DFT results

- ordered W₀.₂₅Mo₀.₇₅Se₂ (No. 187), -0.5% strain applied along the [1-100] axis: PBE+D3(BJ) lowest optical phonon at the zone centre (negative if imaginary) 19.58 cm⁻¹, mean electronic relative permittivity 14.00